grain-boundary Ga in fcc Cu (Σ17 symmetric tilt, (410) plane, [001] axis), substituting on the most open Cu site, one solute atom per 0.79 nm² by DFT (r2SCAN) (remark: this method missed its lab check) → energy change on moving the solute from a substitutional site in bulk Cu to the segregation site -0.15 eV